Crystal	Case	Method	Remark	Rise of the H2O (at 17.8 fs) [Å]	Rise of the H2O (at 37.3 fs) [Å]	Rise of the H2O (at 59.8 fs) [Å]	Rise of the H2O (at 88.3 fs) [Å]
α-cristobalite SiO₂(101) with 4.9 ≡Si–OH per nm² and 1.2 added HF per nm²	recoil ejection of H2O from the surface, centre-of-mass kick of 0.8522 eV on H₂O away from the surface along its normal, not covalently bonded, H lying 0.12 Å below the highest atom, 1.63 nm² cell, 0 K, single run	r²SCAN molecular dynamics	may be off, as the trajectory didn't conserve energy well	0.52	1.03	1.51	2.02